Task: estimate the r²SCAN+rVV10 result for NpCa$_{2}$Tl$_{3}$Se$_{6}$ (C2/m).
Answer: electrons per atom (filled shells, Se 4p) 4.7 and band centre from the valence band top (filled shells, Se 4p) -2.13 eV